First-principles data

GeSc2Se2Te2, sheet by PBE → mean NN distance 2.744 Å, out-of-plane distance between the outermost atoms 10.81 Å, a 3.983 Å, average Sc-site bond length (6 nearest neighbors) 2.876 Å
GaSe [P6₃/mmc, #194], in the GaS lattice by PBE+D3(BJ) → mean NN distance 2.419 Å, average Se-site bond length (3 nearest neighbors) 2.428 Å
ScGaAl₂N₄ [Pm, #6], +3.6% shear, axes [001] and [010] by PBE → mean NN distance 1.928 Å, shortest Ga nearest-neighbour distance 1.928 Å, maximum first-shell bond length around gallium 1.998 Å
Hf₃ZrTiN₅ [Imm2, #44], +6.75% shear, axes [010] and [100] by PBE → mean NN distance 2.228 Å, shortest Ti nearest-neighbour distance 2.188 Å, maximum first-shell bond length around titanium 2.253 Å
NbMo [Cmmm], +1.5% shear strain between [010] and [100] by PBE → mean NN distance 2.780 Å, shortest Nb nearest-neighbour distance 2.780 Å, maximum first-shell bond length around niobium 2.828 Å
WSTe, atomically thin sheet by PBE → mean NN distance 2.539 Å, out-of-plane distance between the outermost atoms 3.484 Å, a 3.322 Å, average W-site bond length (6 nearest neighbors) 2.598 Å
Pr2O3 [P-3m1], +3% uniaxial strain along [1-100], other dimensions held by PBEsol → mean NN distance 2.365 Å, shortest Pr nearest-neighbour distance 2.304 Å, maximum first-shell bond length around praseodymium 2.685 Å
KLaTi₂O₆ [P4/mmm, #123], in the KLaHf₂O₆ lattice by r2SCAN → mean NN distance 2.202 Å, average Ti-site bond length (6 nearest neighbors) 2.055 Å
TiHf₂NbO₈ [Cmm2, #35], +4.5% shear, axes [001] and [100] by LDA → mean NN distance 1.992 Å, shortest Nb nearest-neighbour distance 1.970 Å, maximum first-shell bond length around niobium 2.027 Å
YSc₂GaN₄ [I4/mmm, #139], in the YSc₂InN₄ lattice by PBEsol → mean NN distance 2.269 Å, average Ga-site bond length (6 nearest neighbors) 2.282 Å
Li₂BiSbO₆ [P4/m, #83], in the Li₂TaSbO₆ lattice by PBE → mean NN distance 2.042 Å, average Bi-site bond length (6 nearest neighbors) 2.050 Å
SnSiO₄ [Cmmm, #65], +6.75% shear, axes [001] and [010] by r2SCAN → mean NN distance 1.815 Å, shortest Sn nearest-neighbour distance 2.013 Å, maximum first-shell bond length around tin 2.070 Å
Ge₂Sb₂Te₅ [Cm, #8], +3% biaxial strain parallel to (001), zero out-of-plane strain by PBEsol → mean NN distance 2.850 Å, shortest Ge nearest-neighbour distance 2.749 Å, maximum first-shell bond length around germanium 3.256 Å
Y₂ScAlO₆ [P6̄m2, #187], +1% biaxial strain parallel to (0001), zero out-of-plane strain by PBEsol → mean NN distance 2.018 Å, shortest Sc nearest-neighbour distance 2.046 Å, maximum first-shell bond length around scandium 2.063 Å
Hf₂SSe₃ [P3̄m1, #164], +2% biaxial strain parallel to (0001), zero out-of-plane strain by PBE+D3(BJ) → mean NN distance 2.639 Å, shortest Hf nearest-neighbour distance 2.557 Å, maximum first-shell bond length around hafnium 2.692 Å
NiCuIn₃ [P3m1, #156], -1.5% axial strain along [11̄00] at fixed cross-section by PBEsol → mean NN distance 2.619 Å, shortest Cu nearest-neighbour distance 2.630 Å, maximum first-shell bond length around copper 2.964 Å